With HSE06 (partly with r2SCAN force constants) + T-matrix and Boltzmann transport, we obtain for Sn incorporated on the Al sublattice in wurtzite AlN (charge state +1, free-carrier scattering neglected, directionally averaged) (remark: the same calculation in r2SCAN missed its lab check on dopants that give free carriers; the defect's scattering is probably a little low) a lattice thermal conductivity at 300 K (1e17 defects/cm³) of 338 W/(m K), a lattice thermal conductivity at 300 K (1e18 defects/cm³) of 325 W/(m K), a lattice thermal conductivity at 300 K (1e19 defects/cm³) of 262 W/(m K), a lattice thermal conductivity at 300 K (1e20 defects/cm³) of 136 W/(m K) and a lattice thermal conductivity at 300 K (1e21 defects/cm³) of 41.8 W/(m K).